Computed values

Compound, Symmetry, Case, Theory, Result
FePd₈Cu₂, No. 12, -, HISS, density of states within about 0.4 eV of the Fermi energy 0.344 states/eV per atom; spin polarization around the Fermi energy -48.47 %; largest atomic spin magnetic moment 3.644 μ_B
TaS₂, No. 166, -2% [112̄0] uniaxial strain, HSE06+D3(BJ), density of states within about 0.2 eV of the Fermi energy 0.378 states/eV per atom; avg. Fermi velocity vF 6.823 10⁵ m/s